DFT results

ZrHf$_2$Pb$_2$O$_8$ in C2/m, external pressure of 20 GPa
functional: HSE06
computed band-gap energy: 4.17 eV